DFT results

## Ti3Ni3SiP2 (space group P-62m)
DFT-r2SCAN results
B_0: 197 GPa

## CuBS2 (space group I-42d, No. 122)
DFT-PBE results
B_0: 114 GPa

## Zr2ZnB2 (space group P6_3/mmc, No. 194)
DFT-r2SCAN results
B_0: 140 GPa

## NaLiBe2N2 (space group Aea2, No. 41)
r2SCAN+rVV10 results
B_0: 70 GPa

## Sc4Ru7SiAs5 (space group I4mm, No. 107)
DFT-r2SCAN results
B_0: 183 GPa

## GdRuSiH (space group P4/nmm, No. 129)
DFT-r2SCAN results
B_0: 99 GPa

## EuYAl2O6 (space group Pmc2_1, No. 26)
DFT-PBE results
B_0: 183 GPa

## MnSbS (space group P2_1/c, No. 14)
DFT-PBE results
B_0: 101 GPa